Calculated properties

CuSF (space group C2/m) / rVV10 / mean atomic volume: 15.4 Å³/atom
B1 InAs / r²SCAN / lattice constant a: 5.686 Å / theoretical density: 6.855 g/cm^3 / mean nearest-neighbor separation: 2.843 Å / average distance between As and its 6 nearest neighbours: 2.843 Å [lab value: InAs (sphalerite, F-43m): density 5.71 g/cm³]
HfZrTi₂N₄ (space group P2/m) / GGA-PBEsol / mean atomic volume: 10.5 Å³/atom
LuNi₂Sb (space group P6₃/mmc) / PET-OMat-S (machine-learned potential) / mean atomic volume: 16.9 Å³/atom